{"compound": "isolated slab with 6 metal-atom layers built from bulk P21/c ZrO2 in the (010) orientation", "system": "biaxially strained by +3%, no adsorbates", "method": "r2SCAN+rVV10", "remark": "not checked against measurements", "in-plane stress σ along the 5.28 Å cell vector (bulk reference at the same strain, + tensile, − compressive) [GPa]": 8.53, "in-plane stress σ orthogonal to the 5.28 Å cell vector (bulk reference at the same strain, + tensile, − compressive) [GPa]": 6.73, "in-plane shear stress along the 5.28 Å cell axis (absolute value, bulk reference at the same strain) [GPa]": 1.05, "diagonal component of the surface stress tensor along the 5.28 Å cell edge (tension positive) [N/m]": 3.69, "surface stress f_⊥ (perpendicular to the 5.28 Å cell edge, positive for tension) [N/m]": 7.93, "absolute value of the shear surface stress τ_xy with x parallel to the 5.28 Å lattice vector [N/m]": 0.35}